| compound | system | method | remark | +2/+1 ionization level above the VBM of bixbyite In2O3 [eV] | +1/0 ionization level above the VBM of bixbyite In2O3 [eV] |
|---|---|---|---|---|---|
| In-site Zn complexed with added H near the boundary between amorphous Al2O3 and the (001) face of bixbyite In2O3 | in bixbyite In2O3, 3.9 Å from interface 1 | HSE | one site in one model; a metastable level; this method missed its lab check | 0.89 | 0.15 |